Simulation summary

SnSc2Te4 [R-3m], neutral Sn vacancy, 28-atom cell by rev-vdW-DF2 → average outward movement of the atoms coordinating the defect site 0.002 Å, maximum host-atom displacement 0.106 Å
trigonal vanadium diselenide [P-3m1, no. 164], neutral vanadium-site vacancy, +1.5% biaxial strain in the (0001) plane, 24-atom supercell by PBE+D3(BJ) → average outward movement of the atoms coordinating the defect site -0.071 Å, maximum host-atom displacement 0.087 Å
monoclinic Sc3InGa2N6 [Cm, no. 8], neutral Sc-site vacancy (site 2 of 3), supercell size: 24 atoms by DFT (r2SCAN) → average outward movement of the atoms coordinating the defect site 0.127 Å, maximum host-atom displacement 0.212 Å
tetragonal ZrCuSi2 [P4/nmm, no. 129], neutral Si-site vacancy (4-fold site), biaxial ε∥ = -1%, (001) plane in the ordered lattice's basis, cell size 32 atoms by DFT-PBE → average outward movement of the atoms coordinating the defect site -0.077 Å, maximum host-atom displacement 0.077 Å